First-principles data

According to DFT (LDA), GaSb (lattice fixed to that of InSb) (remark: doubtful) has an arithmetic mean of the Voigt and Reuss shear moduli of 23.90 GPa, a VRH-averaged elastic modulus E of 50.09 GPa, an elastic tensor component C11 of 44.45 GPa, an elastic tensor component C12 of 5.49 GPa, an elastic tensor component C44 of 27.40 GPa and a VRH Poisson's ratio of 0.048. Experimentally, unstrained GaSb (phase not stated) has a shear modulus of 34.2 GPa (isotropic average). Experimentally, unstrained GaSb (zincblende, F-43m) has a Young's modulus of 88 GPa (isotropic polycrystal average) and a Poisson's ratio of 0.31.